DFT results

| formula | space group | case | functional | result |
|---|---|---|---|---|
| ScGe2SbTe5 | P3m1, no. 156 | +4.5% [1-100]/[0001] shear strain | rVV10 | mean distance to the nearest neighbour 2.936 Å; shortest distance from Sb to its first shell of neighbours 2.976 Å; longest distance from Sb to its first shell of neighbours 3.336 Å |
| CsAuBr3 | C2/m, no. 12 | keeping the RbAuBr3 lattice | DFT-PBE | mean distance to the nearest neighbour 2.728 Å; mean distance from the Cs site to its 9 nearest neighbours 3.795 Å |
| SnSSe | - | sheet, +1% biaxial strain in its plane | DFT-PBEsol | mean distance to the nearest neighbour 2.628 Å; height between the outermost atoms 3.212 Å; shortest distance from Sn to its first shell of neighbours 2.590 Å; longest distance from Sn to its first shell of neighbours 2.701 Å |
| ordered Zr0.5Ti0.5Se2 | P2/m, no. 10 | biaxially strained by +1% in the (100) plane, cell otherwise fixed | PBE+D3(BJ) | mean distance to the nearest neighbour 2.594 Å; shortest distance from Se to its first shell of neighbours 2.578 Å; longest distance from Se to its first shell of neighbours 2.672 Å |
| InAlPCl | R3m, no. 160 | keeping the AuAlPCl lattice | PBE+D3(BJ) | mean distance to the nearest neighbour 2.528 Å; mean distance from the In site to its 3 nearest neighbours 2.797 Å |
| Ni3Cu3Al2 | R-3m, no. 166 | keeping the Ni3Cu3Sn2 lattice | DFT-PBE | mean distance to the nearest neighbour 2.527 Å; mean distance from the Al site to its 14 nearest neighbours 2.797 Å |
| Zn2Al5 | C2/m, no. 12 | biaxially strained by +3% in the (001) plane, cell otherwise fixed | DFT-r2SCAN | mean distance to the nearest neighbour 2.800 Å; shortest distance from Al to its first shell of neighbours 2.808 Å; longest distance from Al to its first shell of neighbours 2.929 Å |
| Sc4RuZnGa2 | R-3m, no. 166 | -2.25% strain along the [0001] axis, no transverse cell relaxation | DFT-PBEsol | mean distance to the nearest neighbour 2.735 Å; shortest distance from Sc to its first shell of neighbours 2.697 Å; longest distance from Sc to its first shell of neighbours 3.228 Å |